{"formula": "monoclinic Al4PAs3", "sg": "Pc", "case": "on the lattice of Ga4PAs3", "xc": "PBE0", "computed minimum vertical band gap [eV]": 2.788}
{"formula": "monoclinic Ga2ScPO7", "sg": "Cm", "case": "+1.5% uniaxial strain along [010]", "xc": "LDA", "longest P bond length in the first coordination shell [angstrom]": 1.563, "strain averaged over the two transverse directions [%]": -0.375}
{"formula": "cubic AlCNi3", "sg": "Pm-3m", "case": "on the lattice of MgCNi3", "xc": "TPSS", "density of electronic states g(E) within roughly 0.2 eV on either side of the Fermi level [states/eV per atom]": 0.435, "largest atomic spin magnetic moment [μ_B]": 0.000}
{"formula": "GeSi2N4", "sg": "Pm", "case": "-2% biaxial strain in the (001) plane", "xc": "PBE", "half-trace of the in-plane stress tensor (compression negative) [GPa]": -8.691}